Simulation summary

Compound; Case; Functional; Remark; Estimated asymptotic outward kinetic energy of AlF₃ for an initial recoil energy of 9.952 eV [eV]
fluorinated α-Al₂O₃(11̄02) with 8.2 terminal F and 8.2 bridging F per nm²; recoil ejection of AlF3 from the surface, AlF₃ kicked as a unit along the outward surface normal, shared ligands included, bound by 3 Al-O and 4 F-Al bonds, Al 1.57 Å below the topmost atom, 1.22 nm² supercell, T = 0 K; r²SCAN molecular dynamics; "not checked against measurements; may be off, as the trajectory didn't conserve energy well"; 0.22